Computed values

HSE06 run on non-crystalline lanthanum-silicon-oxygen (18.2 at.% La, 18.2 at.% Si and 63.6 at.% O), interstitial N (N_i) (remark: this method missed its lab check; a learned potential made the glass) finished: SD of vertical charge transition level from E_VBM across defect sites (q: +1 → 0) = 0.37 eV, SD of vertical charge transition level from E_VBM across defect sites (q: 0 → +1) = 0.69 eV, SD of vertical charge transition level from E_VBM across defect sites (q: 0 → -1) = 0.45 eV, SD of vertical charge transition level from E_VBM across defect sites (q: -1 → 0) = 0.49 eV, SD of vertical charge transition level from E_VBM across defect sites (q: -2 → -1) = 0.44 eV, SD of vertical charge transition level from E_VBM across defect sites (q: -2 → -3) = 0.65 eV